Computed values

Q: What does r2SCAN with semicore states give for an In atom (bonded to 6 O at 2.10 to 2.30 Å) in amorphous-phase In2O3 (defect-free, quenched sample 5) (remark: such values missed their lab check, which had only other elements; a learned potential made the glass)?
A: The quadrupole coupling C_Q of ¹¹⁵In is 264 MHz.

Task: estimate the r2SCAN with semicore states result for an In atom (bonded to 6 O at 2.11 to 2.63 Å) in In-Zn-O in the amorphous phase (In:Zn at. ratio 5:1) (defect-free, quenched sample 5) (remark: such values missed their lab check, which had only other elements; a learned potential made the glass).
Answer: quadrupole coupling C_Q of ¹¹⁵In 123 MHz

Q: What does LAK on r2SCAN geometries give for an In atom (bonded to 4 O; to 5 O without the defect; 2.69 Å from the defect) at an O vacancy (charge +2; the missing O was bonded to 4 In; nearest metals In at 2.2 Å, In at 2.4 Å, In at 2.5 Å, In at 2.7 Å and In at 3.6 Å) in In-Ga-Zn oxide (amorphous, 4:1:1 metal atomic ratio) (remark: such values missed their lab check, which had only other elements; a learned potential made the glass)?
A: The quadrupole coupling C_Q of ¹¹⁵In is 325 MHz.

Task: estimate the HSE06 on r2SCAN geometries result for an In atom (bonded to 6 O; 3.48 Å from the defect) at interstitial H (charge -1; as a hydroxyl; nearest metals Ga at 2.5 Å, In at 2.6 Å, In at 2.7 Å, Ga at 2.8 Å and In at 3.5 Å) in amorphous In-Ga oxide (In:Ga = 2:1) (remark: such values missed their lab check, which had only other elements; a learned potential made the glass; it may ionize in a larger cell; metals trap two of the electrons, and in HSE06 such forms are almost never as stable as charge +1; the sign means little, as η is near 1).
Answer: quadrupole coupling C_Q of ¹¹⁵In 168 MHz

Task: estimate the LAK on r2SCAN geometries result for an In atom (bonded to 6 O; to 5 O without the defect; 2.61 Å from the defect) at interstitial H (charge -1; as a hydroxyl; nearest metals Ga at 2.3 Å, Zn at 2.5 Å, In at 2.6 Å, Ga at 3.1 Å and In at 3.1 Å) in In-Ga-Zn oxide (amorphous, 2:3:1 metal atomic ratio) (remark: such values missed their lab check, which had only other elements; a learned potential made the glass; metals trap two of the electrons, and in HSE06 such forms are almost never as stable as charge +1; includes a lasting rearrangement of the glass).
Answer: quadrupole coupling C_Q of ¹¹⁵In -313 MHz

Q: What does HSE06 on r2SCAN geometries give for an In atom (bonded to 5 O and 1 H; to 6 O without the defect; 2.26 Å from the defect) at an O vacancy holding one H (charge +1; as H on metal; the missing O was bonded to 3 In and 1 Ga; nearest metals Ga at 1.9 Å, In at 2.3 Å, In at 2.6 Å, In at 2.7 Å and Ga at 3.6 Å) in In-Ga-O in the amorphous phase (In:Ga at. ratio 1:1) (remark: such values missed their lab check, which had only other elements; a learned potential made the glass)?
A: The quadrupole coupling C_Q of ¹¹⁵In is 201 MHz.

Task: estimate the LAK on r2SCAN geometries result for an In atom (bonded to 5 O; 3.66 Å from the defect) at an O vacancy (charge +2; the missing O was bonded to 4 Zn; nearest metals Zn at 1.9 Å, Zn at 2.2 Å, Zn at 2.4 Å, Zn at 2.7 Å and Zn at 2.9 Å) in In-Ga-Zn oxide (amorphous, 1:1:2 metal atomic ratio) (remark: such values missed their lab check, which had only other elements; a learned potential made the glass).
Answer: quadrupole coupling C_Q of ¹¹⁵In 207 MHz

Q: What does r2SCAN give for an In atom (bonded to 5 O; 3.44 Å from the defect) at an O vacancy (charge +2; the missing O was bonded to 3 In; nearest metals In at 2.5 Å, In at 2.6 Å, In at 2.9 Å, Ga at 3.1 Å and In at 3.2 Å) in In-Ga-O in the amorphous phase (In:Ga at. ratio 3:1) (remark: such values missed their lab check, which had only other elements; a learned potential made the glass; includes a lasting rearrangement of the glass)?
A: The quadrupole coupling C_Q of ¹¹⁵In is -315 MHz and the field-gradient asymmetry η is 0.32.

Q: What does r2SCAN give for an In atom (bonded to 5 O; 3.70 Å from the defect) at an O vacancy holding one H (charge +1; as H on metal; the missing O was bonded to 2 In and 2 Zn; nearest metals Zn at 1.9 Å, In at 2.0 Å, Zn at 2.3 Å, In at 2.4 Å and Ga at 3.4 Å) in non-crystalline InGaZnO4 formed by cooling at 3 kelvin per picosecond (remark: such values missed their lab check, which had only other elements; a learned potential made the glass)?
A: The quadrupole coupling C_Q of ¹¹⁵In is -254 MHz and the field-gradient asymmetry η is 0.54.

Q: What does LAK on r2SCAN geometries give for an In atom (bonded to 5 O; 2.72 Å from the defect) at interstitial H (charge -1; as a hydroxyl; nearest metals In at 2.3 Å, Zn at 2.3 Å, Zn at 2.6 Å, In at 2.7 Å and In at 2.8 Å) in In-Ga-Zn oxide (amorphous, 3:1:1 metal atomic ratio) (remark: such values missed their lab check, which had only other elements; a learned potential made the glass; it may ionize in a larger cell; metals trap two of the electrons, and in HSE06 such forms are almost never as stable as charge +1; the sign means little, as η is near 1)?
A: The quadrupole coupling C_Q of ¹¹⁵In is 217 MHz.

Task: estimate the r2SCAN with semicore states result for an In atom (bonded to 5 O at 2.09 to 2.19 Å) in amorphous In-Ga-Zn oxide (In:Ga:Zn = 2:1:3) (defect-free, quenched sample 7) (remark: such values missed their lab check, which had only other elements; a learned potential made the glass).
Answer: quadrupole coupling C_Q of ¹¹⁵In 158 MHz

Q: What does r2SCAN give for an In atom (bonded to 5 O; 3.82 Å from the defect) at an O vacancy holding two H (charge 0; as two H on metals; the missing O was bonded to 1 In, 1 Ga and 2 Zn; nearest metals Zn at 1.9 Å, Zn at 2.0 Å, In at 2.2 Å, Ga at 2.3 Å and Ga at 3.6 Å) in amorphous In-Ga-Zn oxide (In:Ga:Zn = 1:4:1) (remark: such values missed their lab check, which had only other elements; a learned potential made the glass; includes a lasting rearrangement of the glass)?
A: The quadrupole coupling C_Q of ¹¹⁵In is 118 MHz and the field-gradient asymmetry η is 0.65.

Q: What does r2SCAN with semicore states give for an In atom (bonded to 6 O at 2.06 to 2.53 Å) in amorphous In-Ga-Zn oxide (In:Ga:Zn = 2:1:2) (defect-free, quenched sample 5) (remark: such values missed their lab check, which had only other elements; a learned potential made the glass)?
A: The quadrupole coupling C_Q of ¹¹⁵In is -214 MHz.

Q: What does r2SCAN with semicore states give for an In atom (bonded to 5 O at 2.04 to 2.20 Å) in In-Ga-Zn oxide (amorphous, 1:2:1 metal atomic ratio) (defect-free, quenched sample 8) (remark: such values missed their lab check, which had only other elements; a learned potential made the glass)?
A: The quadrupole coupling C_Q of ¹¹⁵In is -309 MHz.

Task: estimate the HSE06 on r2SCAN geometries result for an In atom (bonded to 5 O; 3.37 Å from the defect) at an O vacancy with one H 2.4 Å away (charge -1; as H on metal; the missing O was bonded to 1 In and 2 Zn; the metals nearest to the vacant site are Zn at 1.5 Å, Zn at 1.6 Å, In at 2.4 Å, Zn at 2.8 Å and Zn at 2.9 Å) in In-Ga-Zn oxide (amorphous, 5:1:6 metal atomic ratio) (remark: such values missed their lab check, which had only other elements; a learned potential made the glass; it may ionize in a larger cell; metals trap two of the electrons, and in HSE06 such forms are almost never as stable as charge +1).
Answer: quadrupole coupling C_Q of ¹¹⁵In 296 MHz

Task: estimate the LAK on r2SCAN geometries result for an In atom (bonded to 6 O at 2.10 to 2.63 Å) in In-Ga-Zn oxide (amorphous, 3:2:1 metal atomic ratio) (defect-free, quenched sample 3) (remark: such values missed their lab check, which had only other elements; a learned potential made the glass).
Answer: quadrupole coupling C_Q of ¹¹⁵In 263 MHz

Q: What does r2SCAN give for an In atom (with a share of the trapped electrons; neighbours O at 2.09, 2.12 and 2.16 Å; nearest metal Zn at 3.31 Å; 3.99 Å from the defect) at interstitial H (charge -1; as a hydroxyl; nearest metals Zn at 2.1 Å, Zn at 2.4 Å, In at 2.7 Å, In at 2.8 Å and In at 2.9 Å) in In-Zn-O in the amorphous phase (In:Zn at. ratio 2:1) (remark: such values missed their lab check, which had only other elements; a learned potential made the glass; it may ionize in a larger cell; metals trap two of the electrons, and in HSE06 such forms are almost never as stable as charge +1)?
A: The quadrupole coupling C_Q of ¹¹⁵In is 157 MHz and the field-gradient asymmetry η is 0.49.

Q: What does r2SCAN with semicore states give for an In atom (bonded to 5 O at 2.12 to 2.21 Å) in amorphous In-Ga oxide (In:Ga = 1:2) (defect-free, quenched sample 8) (remark: such values missed their lab check, which had only other elements; a learned potential made the glass)?
A: The quadrupole coupling C_Q of ¹¹⁵In is -194 MHz.

Task: estimate the r2SCAN result for an In atom (bonded to 5 O and 1 H; to 6 O without the defect; 1.87 Å from the defect) at an O vacancy holding two H (charge 0; as two H on metals; the missing O was bonded to 2 In and 1 Ga; nearest metals In at 1.8 Å, In at 2.1 Å, Ga at 2.9 Å, In at 3.2 Å and In at 3.5 Å) in In-Ga-Zn oxide (amorphous, 10:1:1 metal atomic ratio) (remark: such values missed their lab check, which had only other elements; a learned potential made the glass).
Answer: quadrupole coupling C_Q of ¹¹⁵In 181 MHz and field-gradient asymmetry η 0.81

Q: What does LAK on r2SCAN geometries give for an In atom (bonded to 7 O at 2.16 to 2.49 Å) in In-Zn-O in the amorphous phase (In:Zn at. ratio 1:2) (defect-free, quenched sample 3) (remark: such values missed their lab check, which had only other elements; a learned potential made the glass)?
A: The quadrupole coupling C_Q of ¹¹⁵In is 116 MHz.

Q: What does HSE06 on r2SCAN geometries give for an In atom (bonded to 5 O and 1 H; to 6 O without the defect; 2.03 Å from the defect) at an O vacancy holding one H (charge +1; as H on metal; the missing O was bonded to 2 In and 2 Zn; nearest metals Zn at 1.8 Å, In at 2.2 Å, In at 2.2 Å, Zn at 2.9 Å and Zn at 3.5 Å) in In-Ga-Zn oxide (amorphous, 5:1:3 metal atomic ratio) (remark: such values missed their lab check, which had only other elements; a learned potential made the glass)?
A: The quadrupole coupling C_Q of ¹¹⁵In is 112 MHz.

Task: estimate the r2SCAN result for an In atom (bonded to 6 O; 3.44 Å from the defect) at interstitial H (charge +1; as a hydroxyl; nearest metals Zn at 2.5 Å, Zn at 2.5 Å, In at 2.6 Å, Zn at 2.9 Å and Zn at 2.9 Å) in In-Zn-O in the amorphous phase (In:Zn at. ratio 1:1) (remark: such values missed their lab check, which had only other elements; a learned potential made the glass).
Answer: quadrupole coupling C_Q of ¹¹⁵In -181 MHz and field-gradient asymmetry η 0.62